{"compound": "clean Mo(110) surface", "system": "C atom (in CH3OS; bonded to 3 H and S) of reacted MeSO3H (split into CH3OS (on Mo), O (on Mo) and OH (on Mo)), coverage = 0.89/nm2", "method": "r2SCAN ΔSCF on r2SCAN+rVV10 geometries", "remark": "its lab check passed, but had no case like this; other products may be lower", "core-level C 1s binding energy (from the Fermi level, calibrated to one measured line) [eV]": 285.00}
{"compound": "Ru(0001) with 1 ML of H in fcc sites", "system": "C atom (in C4H9O; bonded to 2 H, O and C) of reacted butanal (turned into C4H9O (with H from the slab, on Ru)), coverage = 0.99/nm2", "method": "r2SCAN ΔSCF on r2SCAN+rVV10 geometries", "remark": "its lab check passed, but had no case like this; other products may be lower", "core-level C 1s binding energy (from the Fermi level, calibrated to one measured line) [eV]": 285.88}
{"compound": "bare α-Al2O3(0001)", "system": "C atom (bonded to N and 3 C; C-N 1.50 Å, C-C 1.52 to 1.53 Å) of intact adsorbed W(NtBu)2(NMe2)2, coverage 0.73 per nm²", "method": "PBEsol ΔSCF on r2SCAN+rVV10 geometries", "remark": "its lab check passed, but had no case like this", "core-level C 1s binding energy (from the vacuum level of the adsorbate-free surface, calibrated to one measured line) [eV]": 291.37}
{"compound": "NH2- and NH-covered beta-phase Si3N4(0001) (6.0 and 6.0 per nm², respectively)", "system": "C atom (in CH5InN; bonded to 3 H and In) of the adsorbed product of the step N-InMe2* + NH3 → N-InMe(NH2)* + CH4 (earlier: InMe3 binds at N-H and loses Me as CH4), coverage = 0.67/nm2", "method": "r2SCAN ΔSCF on r2SCAN+rVV10 geometries", "remark": "its lab check passed, but had no case like this; the product may have lower forms", "core-level C 1s binding energy (from the vacuum level of the adsorbate-free surface, calibrated to one measured line) [eV]": 287.74}
{"compound": "α-cristobalite SiO2 (101) with a trimethylsiloxy grafting density of 2.4 nm⁻² and a surface OH density of 2.4 nm⁻²", "system": "surface C atom (bonded to 3 H, and to O of the adsorbate; 1.5 Å below the adsorbate-free surface's top heavy atom) beside reacted atomic O (turned into CH3O (with CH3 from the slab, on Si)), coverage = 0.61/nm2", "method": "r2SCAN ΔSCF on r2SCAN+rVV10 geometries", "remark": "its lab check passed, but had no case like this; one of several forms of this termination; other products may be lower", "core-level C 1s binding energy (from the vacuum level of the adsorbate-free surface, calibrated to one measured line) [eV]": 291.44}
{"compound": "Si(100)-(2×1), with one H on each dimer atom", "system": "C atom (in C11H21O2; bonded to 2 C and O) of reacted 2,2,6,6-tetramethyl-3,5-heptanedione (enol) (turned into C11H21O2 (with H from the slab, on Si)), coverage 0.42 per nm²", "method": "PBEsol ΔSCF on r2SCAN+rVV10 geometries", "remark": "its lab check passed, but had no case like this; other products may be lower", "core-level C 1s binding energy (from the vacuum level of the adsorbate-free surface, calibrated to one measured line) [eV]": 290.49}
{"compound": "gaseous 4-methylamino-3-penten-2-one (Hacnac)", "system": "C atom (bonded to O and 2 C), isolated, in vacuum", "method": "r2SCAN ΔSCF on r2SCAN+rVV10 geometries", "core-level C 1s binding energy (from the vacuum level, calibrated to one measured line) [eV]": 291.85, "core-level C 1s binding-energy shift (relative to C bonded to 4 H in gaseous CH4) [eV]": 1.01, "initial-state part of the C 1s shift (relative to C bonded to 4 H in gaseous CH4) [eV]": 2.24, "final-state (screening) part of the C 1s shift (relative to C bonded to 4 H in gaseous CH4) [eV]": -1.23}
{"compound": "bare CoSi2(111), ending in a Si-Co-Si trilayer", "system": "C atom (bonded to O and Co) of intact adsorbed CoCp(CO)2, coverage 0.91 per nm²", "method": "r2SCAN ΔSCF on r2SCAN+rVV10 geometries", "remark": "its lab check passed, but had no case like this; partly dissociated, with a bond stretched by over 18%", "core-level C 1s binding energy (from the Fermi level, calibrated to one measured line) [eV]": 286.59}